Calculated properties

We ran r2SCAN+rVV10 on Ca3PSb (Pmmn) and found that its field gradient Vzz (Sb) is -9.72 ×10²¹ V/m², its field gradient's asymmetry (Sb) is 0.18, its quadrupole coupling size (Sb) is 128 MHz, its highest NQR line (Sb) is 38.0 MHz, its field gradient Vzz (P) is -1.15 ×10²¹ V/m² and its field gradient's asymmetry (P) is 0.99. When Cl4Cs2I2W (I4/mmm) is calculated with r2SCAN+U+rVV10, the field gradient Vzz (I) is 43.3 ×10²¹ V/m², the field gradient's asymmetry (I) is 0.00, the quadrupole coupling size (I) is 720 MHz, the highest NQR line (I) is 216 MHz, the field gradient Vzz (Cl) is 11.5 ×10²¹ V/m² and the field gradient's asymmetry (Cl) is 0.56. When Cr6S8Y (R-3) is calculated with r2SCAN meta-GGA, the field gradient Vzz (Y) is -10.3 ×10²¹ V/m², the field gradient's asymmetry (Y) is 0.11, the field gradient Vzz (Cr) is -2.82 ×10²¹ V/m², the field gradient's asymmetry (Cr) is 0.14, the quadrupole coupling size (Cr) is 10.2 MHz and the highest NQR line (Cr) is 5.12 MHz. We ran r2SCAN+rVV10 on C13H10INO4 (P-1) and found that its field gradient Vzz (N) is -7.09 ×10²¹ V/m², its field gradient's asymmetry (N) is 0.25, its quadrupole coupling size (N) is 3.50 MHz, its highest NQR line (N) is 2.84 MHz, its field gradient Vzz (I) is 115 ×10²¹ V/m² and its field gradient's asymmetry (I) is 0.15. We ran r2SCAN+U on Al2O9V4 (C2/c) and found that its field gradient Vzz (Al) is 0.53 ×10²¹ V/m², its field gradient's asymmetry (Al) is 0.82, its quadrupole coupling size (Al) is 1.89 MHz and its highest NQR line (Al) is 0.515 MHz. When Au2BaCa (P4/mmm) is calculated with r2SCAN meta-GGA, the field gradient Vzz (Ba) is -6.49 ×10²¹ V/m², the field gradient's asymmetry (Ba) is 0.00, the quadrupole coupling size (Ba) is 37.1 MHz, the highest NQR line (Ba) is 18.5 MHz, the field gradient Vzz (Ca) is 2.60 ×10²¹ V/m² and the field gradient's asymmetry (Ca) is 0.00. We ran r2SCAN meta-GGA on CuLaPd (P-6m2) and found that its field gradient Vzz (Pd) is 8.12 ×10²¹ V/m², its field gradient's asymmetry (Pd) is 0.00, its quadrupole coupling size (Pd) is 130 MHz, its highest NQR line (Pd) is 38.9 MHz, its field gradient Vzz (Cu) is 6.18 ×10²¹ V/m² and its field gradient's asymmetry (Cu) is 0.00. When Nb5Pd2Ta2 (P-1) is calculated with r2SCAN meta-GGA, the field gradient Vzz (Ta) is 12.4 ×10²¹ V/m², the field gradient's asymmetry (Ta) is 0.32, the quadrupole coupling size (Ta) is 948 MHz, the highest NQR line (Ta) is 201 MHz, the field gradient Vzz (Pd) is -2.61 ×10²¹ V/m² and the field gradient's asymmetry (Pd) is 0.70. When La2YPd2AgIn3 (Amm2) is calculated with r2SCAN meta-GGA, the field gradient Vzz (La) is -4.03 ×10²¹ V/m², the field gradient's asymmetry (La) is 0.69, the quadrupole coupling size (La) is 20.1 MHz, the highest NQR line (La) is 4.09 MHz, the field gradient Vzz (Y) is 2.38 ×10²¹ V/m² and the field gradient's asymmetry (Y) is 0.57. We ran r2SCAN+rVV10 on AcBiRb2Se4 (P2/m) and found that its field gradient Vzz (Bi) is -3.38 ×10²¹ V/m², its field gradient's asymmetry (Bi) is 0.92, its quadrupole coupling size (Bi) is 34.5 MHz, its highest NQR line (Bi) is 5.34 MHz, its field gradient Vzz (Ac) is 12.1 ×10²¹ V/m² and its field gradient's asymmetry (Ac) is 0.41. We ran r2SCAN meta-GGA on CaMg5Sn6 (Immm) and found that its field gradient Vzz (Ca) is 0.24 ×10²¹ V/m², its field gradient's asymmetry (Ca) is 0.85, its quadrupole coupling size (Ca) is 0.236 MHz and its highest NQR line (Ca) is 0.047 MHz. We ran r2SCAN meta-GGA on B2CrMo2 (Immm) and found that its field gradient Vzz (Mo) is -2.77 ×10²¹ V/m², its field gradient's asymmetry (Mo) is 0.11, its quadrupole coupling size (Mo) is 1.47 MHz, its highest NQR line (Mo) is 0.441 MHz, its field gradient Vzz (Cr) is 2.74 ×10²¹ V/m² and its field gradient's asymmetry (Cr) is 0.58.